Computed values

OH/H-terminated Si(100)-(2×1) (one of each per dimer, all OH on the same side of the dimer row), band of the antisymmetric Mo-O stretch of O bonded to Mo (one mode per cell) at the reacting site after the step O-H* + O-MoO2Cl* → (O)2MoO2* + HCl (earlier: MoO2Cl2 binds at O-H and loses Cl as HCl), cell area 1.2 nm² by r²SCAN+rVV10 (remark: not checked against measurements; the product may have lower forms) -> infrared intensity (per cell, field normal to the surface) 78 km/mol
an adlayer of Cp on Rh(100), 1.16 nm² cell by RPBE//rev-vdW-DF2 (remark: not checked against measurements; a forced packing, past saturation) -> mean formation energy per adsorbate (4.3 per nm², against CH4(g) and H2(g)) 6.55 eV
protonolysis reaction WOF4(g) + H2O2(g) → WO(OOH)F3(g) + HF(g) by PW6B95-D3(BJ)//ωB97X-D3(BJ) (remark: the same calculation in ωB97M-V missed its lab check on transition metals' reaction enthalpies) -> reaction enthalpy at 298 K 11.3 kJ/mol
zinc-blende BP, W dopant on a B site (WB), zero net charge, N↑ − N↓ = 1 by DFT (r2SCAN) (remark: rough, as its electronic state depends on the k-points) -> distance from W to P (the 4 nearest P) 2.24 Å
HfO2/SiO2 on strained Si0.75Ge0.25(001) lattice-matched in plane to Si, Si atom (bonded to 1 O at 1.63 Å, 1 S at 1.99 Å and 2 Ge at 2.45 to 2.46 Å; bonded to the added S; 0.1 Å into the Si0.75Ge0.25 from the Si0.75Ge0.25/SiO2 interface at the channel's lower face) at a Si dangling bond (backed by two Ge and one O) with added S (charge 0; spin moment 1 μB; 0.8 Å into the amorphous SiO2 from the Si0.75Ge0.25/SiO2 interface at the channel's lower face) in a stack by hybrid DFT (HSE06) (remark: one small model of the interface; the alloy is an ordered stand-in) -> intrinsic-atomic-orbital (IAO) charge of Si (ground state) 0.82 e
Si0.5Ge0.5(100)-(2×1) with its dimer atoms each bearing one Cl, etch step (*Ge)(*Si)(*SiCl)GeCl + Cl(g) → (*Ge)(*SiCl)GeCl2 + *Si• (Cl• breaking the Ge-Si back bond, from the Ge side), at a site where one Ge atom starts bonded to Cl at 2.16, Si at 2.41, Si at 2.47, Ge at 2.44 Å, 1.22 nm² cell by r²SCAN+rVV10 (remark: its electronic state is in doubt; one random arrangement of the alloy; other bonds change too; without the halogen atom's spin-orbit coupling) -> zero-point correction to the reaction energy (from the separated reactants to the product) 0.02 eV
amorphous NbN with one added Pt atom, atom relaxed after insertion at the largest voids, unweighted mean over sites by DFT (r2SCAN) (remark: a learned potential made the glass) -> Bader charge of Pt (at rest) -0.73 e, Bader volume of Pt (at rest) 20.9 Å³, magnetic moment of Pt (at rest) 0 μB, distance from Pt to its nearest atom (at rest) 2.13 Å
the reaction Ru(CO)4* + O* → Ru(CO)3* + CO2* on Ru(0001) precovered with 5.0 O per nm², 1.59 nm² cell by harmonic transition-state theory on rev-vdW-DF2 (remark: this method missed its lab check on clean surfaces' barriers; a ligand is bound by another atom than usual; the barrier may be too low, as DFT didn't follow the whole path; DFT didn't follow the whole path; may be too fast, as any rise to the separated fragments isn't counted) -> log10 of the forward rate constant in s⁻¹ (200 °C, per site at unit coverages) -4.3, log10 of the forward rate constant in s⁻¹ (300 °C, per site at unit coverages) -1.1, log10 of the forward rate constant in s⁻¹ (400 °C, per site at unit coverages) 1.2
amorphous phase of In-Ga-Zn-O with 2:3:1 cation stoichiometry, O atom (bonded to 2 In and 2 Ga; 2.70 Å from the defect) at interstitial H (charge -1; as a hydroxyl; nearest metals Ga at 2.4 Å, Ga at 2.5 Å, In at 2.6 Å, Ga at 2.7 Å and In at 2.9 Å) by HSE06 on r²SCAN geometries (remark: such values missed their lab check; a learned potential made the glass; it may ionize in a larger cell; metals trap two of the electrons, and in HSE06 such forms are almost never as stable as charge +1; the sign means little, as η is near 1) -> quadrupole coupling C_Q of ¹⁷O 3.25 MHz
rock-salt MgO with 4 Y for Mg and 2 Mg vacancies in 16 formula units, lowest arrangement found, stress-free, space group C2 by r²SCAN+rVV10 (remark: not checked against measurements) -> share of O in the valence band edge 0.96, share of Y in the conduction band edge 0.88, share of O in the conduction band edge 0.10
Co at the coincidence interface of Rh(111) with N-terminated WC-type TaN(0001), one solute atom per 1.00 nm², matched at 16:13 surface cells, rotated by 13.9°, TaN strained by 1.5% and 1.5% by RPBE (remark: the same calculation in r2SCAN missed its lab check; an idealized interface, with no sites tried inside the TaN; the fracture surfaces are metastable) -> Rice-Wang change in the work of separation per solute atom (negative if embrittling) (solute on the Rh fracture surface) 0.12 eV
NiSi (Pnma), free-standing 0.67 nm thick (010) film, 4 atomic layers, with 3.5 Cl atoms/nm² adsorbed in an ordered layer on the top face, 300 K, current along [001] by DFT (r2SCAN) (remark: not checked against measurements) -> ballistic conductance per width (Fermi level shifted by -0.2 eV) 3.11 G₀/nm, ballistic conductance per width (Fermi level shifted by -0.1 eV) 3.07 G₀/nm, ballistic conductance per width (Fermi level shifted by +0.1 eV) 2.86 G₀/nm, ballistic conductance per width (Fermi level shifted by +0.2 eV) 3.67 G₀/nm